DFT results

When C8H8DyNO9 (space group P-1) is calculated with HSE06 (remark: 4f levels left out), the theoretical E_gap is 3.84 eV.
When RbGeH2 (space group C2) is calculated with r2SCAN+rVV10, the theoretical E_gap is 2.27 eV.